ThFe5 [P6/mmm] | r²SCAN | magnetic moment: 1.93 μB/atom
ZnAl3Sb4 [P-43m] | r²SCAN+rVV10 | magnetic moment: 0.00 μB/atom
PtRhO2 [R-3m] | r²SCAN | magnetic moment: 0.00 μB/atom
Y2CoTe6 [Amm2] | r²SCAN+rVV10 | magnetic moment: 0.00 μB/atom
PbS [Pnma] | r²SCAN+rVV10 | magnetic moment: 0.00 μB/atom
Lu2GeI2 [R-3m] | vdW-DF3-opt2 | magnetic moment: 0.00 μB/atom
ordered ZrSe1.5S0.5 [R-3m] | r²SCAN | magnetic moment: 0.00 μB/atom
TaPt [P4/mmm] | GGA-PBEsol | magnetic moment: 0.00 μB/atom
CaPtSi3 [Cmm2] | r²SCAN | magnetic moment: 0.00 μB/atom
Rb4SnSi2Te6 [C2] | r²SCAN | magnetic moment: 0.00 μB/atom
ThSiSe [I4/mmm] | r²SCAN | magnetic moment: 0.00 μB/atom
PdAu2O4 [P4/m] | r²SCAN | magnetic moment: 0.00 μB/atom